the reaction C2H6* → 2 CH3* on Ru(10-15); harmonic transition-state theory on RPBE//rev-vdW-DF2 (remark: the reactant is unbound in this method, so this means little); log10 of the rate constant of the forward reaction in s⁻¹ at 200 °C: -3.9; log10 of the rate constant of the forward reaction in s⁻¹ at 300 °C: -1.0; log10 of the rate constant of the forward reaction in s⁻¹ at 400 °C: 1.1
h-boron nitride, interstitial H (H(i)), at the measured lattice, charge 0, spin 1/2, about C3v symmetry, nucleus: B with 3 N at 1.44 to 1.45 Å, 2.43 Å from the atom with the most spin, mean of 3 alike; PBEsol on HSE06 geometries (remark: this charge is never the stable one); ¹¹B Fermi contact term A_iso: -0.94 MHz; ¹¹B anisotropic hyperfine constant b (A∥ = a + 2b): 1.09 MHz; nuclear quadrupole coupling constant of ¹¹B: 3.45 MHz; ∫(ρ↑ − ρ↓) dV over the atom's Voronoi cell: 0.005 electrons
cyclo[CH2CH2CHCHCH] adsorbed on Si-terminated Mo5Si3(110); rev-vdW-DF2; d_min(C–Si), adsorbate C to surface Si: 1.91 Å; d_min(C–Mo), adsorbate C to surface Mo: 2.31 Å; max. C-C bond length (adsorbate): 1.55 Å
bare NiAl(110), Si atom (bonded to 3 H, and to 2 Ni of the surface) of intact adsorbed SiH3, coverage 1.08 per nm²; RPBE ΔSCF on r2SCAN+rVV10 geometries (remark: its lab check passed, but had no case like this); Si 2p3/2 core-level binding energy (CLBE, Fermi-level reference, aligned to one measured peak): 99.72 eV
a-Si3N4 slab terminated by NH2 (4.3 nm⁻²) and NH (4.3 nm⁻²), reaction N-H* + MoO2Cl2 → N-MoO2Cl* + HCl at a full inhibitor layer of pinacolborane (bound by HBpin + H* → BC6H12O2* + H2; 1.7 per nm²), A = 1.16 nm², P = 10 Pa; transition-state theory on rev-vdW-DF2//r2SCAN+rVV10 (remark: not checked against measurements; an unconfirmed saddle; its edge-sharing tetrahedra may be unusually reactive; one patch of a glass that a learned potential made; the slab has a lower form; with estimated vibrations); Arrhenius activation energy referenced to the adsorbed state at 400 °C: 1.07 eV; log10 of the forward rate constant from the adsorbed state (s⁻¹) at 400 °C: 5.2; decadic logarithm of the reaction probability per incident molecule at 400 °C: -8.7
dissociation of adsorbed CH3CC into adsorbed CH2CC and H on Co(0001); rev-vdW-DF2; r(C···H) of the scissile bond in the transition structure: 1.58 Å; imaginary frequency of the transition state (magnitude, rigid slab): 952 cm^-1; net atomic Bader charges summed over the adsorbate in the transition state: -0.86 e; ZPE difference between transition state and initial state: -0.16 eV
Ge(100)-(2×1), with one H on each dimer atom, etch step (*Ge)2(*GeH)GeH + H2(g) → (*Ge)(*GeH)GeH2 + *GeH (H2 breaking the Ge-Ge back bond), 1.28 nm² cell; HSE06-D3(BJ)//r2SCAN+rVV10 (remark: r2SCAN+rVV10 missed its lab check on barriers); activation energy E_a with respect to the adsorbed reactant state: 2.63 eV; transition-state energy minus the sum of the isolated reactant energies: 2.55 eV; energy barrier for the reverse reaction: 1.80 eV; overall forward barrier (maximum energy rise between any two states in reaction order): 2.63 eV
alpha-arsenic telluride in C2/m, interstitial Ru (Ru(i)); r2SCAN+rVV10; nearest-neighbour distance d_NN of Ru (neighbour: As), charge +2: 2.37 Å; nearest-neighbour distance d_NN of Ru (neighbour: As), charge 0: 2.42 Å
Al adatom on Al-terminated L12 Al3Lu(110), lowest-energy termination, no surface reconstruction; r2SCAN + transition-state theory with r2SCAN vibrations (remark: this method missed its lab check on pure metals' adatoms; this ideal face wouldn't be stable in equilibrium); log10 of the defect diffusion coefficient along [001] in cm²/s at 300 °C: -10.9
pristine TiN (100) facet, C atom (bonded to 2 H and 2 C; one of 4 alike) of intact adsorbed HexSH, 0.86 nm⁻² coverage; r2SCAN ΔSCF on r2SCAN+rVV10 geometries (remark: its lab check passed, but had no case like this; the hole is probably overscreened in this small cell); C 1s core-level binding energy (CLBE, Fermi-level reference, aligned to one measured peak): 286.37 eV
tetragonal copper dialuminide in I4/mcm, vacancy-mediated Fe diffusion, substituting for Al, as a complex with a vacant Al site; PBEsol on r2SCAN geometries (remark: not checked against measurements); vacancy–solute binding energy, positive for attraction: 0.07 eV
polar Pca2₁ phase of Hf0.5Zr0.5O2 with 6.25 cat.% Nb and N on 3.12% of anion sites, zero stress, single Hf15Zr15Nb2O62N2 SQS, single domain, axis 1 ∥ long axis, axis 3 ∥ P (fluorite reference); DFT (r2SCAN) (remark: not checked against measurements); elastic stiffness C11: 352 GPa; elastic stiffness C22: 399 GPa; elastic stiffness C33: 399 GPa; elastic stiffness C23: 130 GPa; elastic stiffness C13: 100 GPa; elastic stiffness C12: 130 GPa
TiO2 in the rutile structure with Sc on 2 of the Ti sites and F on 2 of the O sites in 8 formula units, space group P1, fully optimized lattice, most stable atomic arrangement found; r2SCAN+rVV10 (remark: not checked against measurements); average length of the bonds to scandium: 2.061 Å; minimum bond length around Sc: 1.973 Å; effective CN of Sc atoms: 5.9; maximum displacement d_max of Sc from its ideal site: 0.10 Å; average length of the bonds to titanium: 1.940 Å; minimum bond length around Ti: 1.791 Å
electron-impact fragmentation of ZrF(OH)2 gas into the cation Zr(OH)2⁺ and the atomic anion F⁻; r2SCAN-D4//ωB97X-D3(BJ) (remark: not checked against measurements); thermochemical threshold E_th(0 K): 9.76 eV
a-InGaZnO4 at a low density of 5.24 g/cm³, O atom (neighbours Zn at 1.83 Å (which has 4 O), Zn at 1.95 Å (4 O), In at 2.13 Å (5 O); 2.4 Å from the defect) at interstitial H (charge -1; as H on metal; nearest metals In at 1.8 Å, In at 1.9 Å, Zn at 2.8 Å, Zn at 3.0 Å and Zn at 3.3 Å); LAK on r2SCAN geometries (remark: such values missed their lab check; a learned potential made the glass; usually not the lowest form at this charge; includes a lasting rearrangement of the glass); ¹⁷O quadrupole coupling constant (C_Q): 4.82 MHz; η (EFG): 0.04
N dangling bond (backed by two Si) with added F near the interface of nitrided SiO2 on Si(001), 2.0 Å deep in a-SiO2, measured from interface 2; HISS (remark: one site in one model; shallow levels aren't counted; a lower structure may be missing); thermodynamically stable charge state across the entire band gap of Si: 0.00 e
amorphous mixed oxide of indium, gallium and zinc in the atomic proportions 5:1:3, O atom (bonded to 1 Ga and 2 Zn; 1.67 Å from the defect) at interstitial H (charge -1; as a hydroxyl; nearest metals Ga at 2.4 Å, Ga at 2.5 Å, In at 2.6 Å, Zn at 3.0 Å and In at 3.1 Å); LAK on r2SCAN geometries (remark: such values missed their lab check; a learned potential made the glass; it may ionize in a larger cell; metals trap two of the electrons, and in HSE06 such forms are almost never as stable as charge +1; includes a lasting rearrangement of the glass); ¹⁷O quadrupole coupling constant (C_Q): -2.79 MHz
the reaction cyclo[C(CHCH)CCHCHCH]* + O* → cyclo[C(CHC)CCHCHCH]* + OH* on Rh(211); harmonic transition-state theory on r2SCAN+rVV10//rev-vdW-DF2 (remark: the same calculation in rev-vdW-DF2 missed its lab check on barriers; the slab's lower magnetic state isn't used); log10 of the site-normalized forward rate constant in s⁻¹ at unit coverages, 200 °C: 3.6; log10 of the site-normalized forward rate constant in s⁻¹ at unit coverages, 300 °C: 5.2; log10 of the site-normalized forward rate constant in s⁻¹ at unit coverages, 400 °C: 6.4; lg(k_rev/s⁻¹) at 300 °C, site-normalised, unit coverages: 2.7
GaMe adsorbed on hydroxylated α-Al2O3(0001), with 15.3 bridging OH per nm², intact molecule, surface coverage 0.73 nm^-2; RPBE-D3//r2SCAN+rVV10 (remark: not checked against measurements); adsorption energy, negative when adsorption is favourable: -0.76 eV
native oxide of tungsten, modeled as amorphous WO3 with 4.1 OH per nm², reaction Hf(OiPr)4 → Hf(OiPr)3* + OiPr* (Hf(OiPr)4 = tetraisopropoxohafnium), A = 1.46 nm², P = 10 Pa; transition-state theory on optB88-vdW//r2SCAN+rVV10 (remark: r2SCAN+rVV10 missed its lab check on sticking probabilities; one patch of a glass that a learned potential made; the product can fall back, so it assumes a further step that takes 1 s; with estimated vibrations); log10 of the net rate per site in s⁻¹ at 150 °C, ignoring competing reactions: -7.3; log10 of the net rate per site in s⁻¹ at 250 °C, ignoring competing reactions: -5.9; log10 of the net rate per site in s⁻¹ at 350 °C, ignoring competing reactions: -5.1; log10 of the net rate per site in s⁻¹ at 450 °C, ignoring competing reactions: -6.5
4H-SiC (P63mc) with N on 1.56% of the C sites (7.6×10²⁰ cm⁻³), periodic array of neutral dopants, site beside 4 Si (quasi-cubic), at the undoped r2SCAN lattice, site symmetry 3m, no spin-orbit coupling; LAK on r2SCAN geometries (remark: not checked against measurements; another form is close in energy, and other methods may prefer it); doped-to-undoped band velocity ratio at the Fermi surface, corrected for supercell band folding: 1; spectral weight retained by the unfolded band at E_F: 96 %; relative N weight in the band's Fermi-surface states: 3.5 %; projected weight of the undoped band on the atom to be replaced, at the Fermi surface: 0.7 %
wurtzite gallium nitride, Ga-site Ni (NiGa), charge -1, spin 1, about C1 symmetry, nucleus: Ga with 4 N at 1.90 to 1.96 Å, 3.17 Å from the atom with the most spin; DD-PBE0 on HSE06 geometries (remark: the isotropic part lacks core polarization); A_iso(⁶⁹Ga): 12.6 MHz; ⁶⁹Ga anisotropic hyperfine parameter b (A∥ = a + 2b): 1.02 MHz
diamond cubic silicon in Fd-3m, H–Sn complex (H(i)–Sn(Si)), total magnetization (μB): 1 for q = 0, 0 for q = -1; hybrid DFT (HSE06) (remark: one charge is never the lowest (negative U); from an extrapolated curve; such barriers missed their lab check, and real ones can be far lower); classical electron trapping barrier from configuration-coordinate potential energy curves, defect charge 0 before capture: 0.43 eV; classical h⁺ capture barrier (CCD curve crossing, q_initial = -1): 1.37 eV
orthorhombic dinickel silicide in Pnma, C diffusing interstitially, in the direction of most rapid transport, [010]; r2SCAN+rVV10 + harmonic transition-state theory on rescaled r2SCAN geometries and vibrations (remark: not checked against measurements); log10 diffusivity (m²/s, T = 100 °C): -18.1; log10 diffusivity (m²/s, T = 400 °C): -12.8; log10 diffusivity (m²/s, T = 800 °C): -10.3; activation energy for diffusion from the Arrhenius slope at 400 °C: 0.88 eV; common logarithm of the diffusion frequency factor D₀ in m²/s at 400 °C: -6.2